Computed values

## Au$_2$SnSb in R-3m
MS-PBEl results
calculated band gap: 0.00 eV

## Mn$_2$Ni$_4$PtPd in Pmmm, +2.25% (001) biaxial strain
MS-PBEl results
calculated band gap: 0.00 eV

## ZnAl$_2$SnN$_4$ in Pm, +1% (001) biaxial strain
HSE06@PBE results
calculated band gap: 2.14 eV

## ordered Si$_{0.5}$Sn$_{0.5}$ in P4$_1$22, [100], [001] shear strain component = +5.4%
SG4 results
calculated band gap: 0.00 eV

## Al$_3$PAs$_2$ in I-4m2, cell parameters taken from Ga$_3$PAs$_2$
r2SCAN+D3(BJ) results
calculated band gap: 1.79 eV

## RbPbCl$_3$ in R-3
DFT-HSE06 results
calculated band gap: 4.65 eV

## PdGe$_3$ in Pmmn
DFT-PBEsol results
calculated band gap: 0.00 eV

## Pb5GeO8 in P-1, -2% biaxial strain in the (001) plane
r2SCAN+rVV10 results
calculated band gap: 2.73 eV

## MgNiO$_2$ in Pmmm
PBEsol+DMFT results
calculated band gap: 4.45 eV

## NbPt$_3$ in Pm-3m, uniaxial [001] strain of -0.75%
DFT-PBEsol results
calculated band gap: 0.00 eV

## AsPTe$_2$S$_4$ in P1
DFT-HSE06 results
calculated band gap: 1.48 eV

## RbTlHg$_2$Sb$_2$ in P-3m1, cell parameters taken from CsTlHg$_2$Sb$_2$
r2SCANh results
calculated band gap: 0.22 eV